Simulation summary

c-silicon, silicon interstitial, charge -1, spin 1/2, about C2v symmetry, nucleus: Si with 4 Si at 2.36 Å, 5.37 Å from the atom with the most spin, mean of 4 alike / HSE06 (remark: probably depends on the cell's size; sensitive to the k-mesh; the isotropic part lacks core polarization) / isotropic hyperfine interaction with the ²⁹Si nucleus: -6.83 MHz / ²⁹Si anisotropic hyperfine parameter b (with A∥ = a + 2b): -0.20 MHz